First-principles data

UPTe (I4/mmm), neutral P-on-Te antisite, 30-atom cell, from the pure elements by GGA-PBEsol -> formation enthalpy 0.22 eV
3R-CuAlO$_2$, Sc$_{\mathrm{Cu}}$, substituted fraction x = 1/16 by r²SCAN -> lattice parameter a 2.849 Å, c 17.09 Å, average of the 2 shortest interatomic distances from the doping site 2.000 Å, lattice volume change on a per-atom basis 1.135 %